Computed values

Within AM05, Zr3TiGe2 (Fmm2) (remark: doubtful: it includes the strain energy of another functional's geometry) is found to have an energy relative to the composition-weighted average of Zr2Ge and Ti2Ge in their I4/mcm forms of 28.98 meV/atom.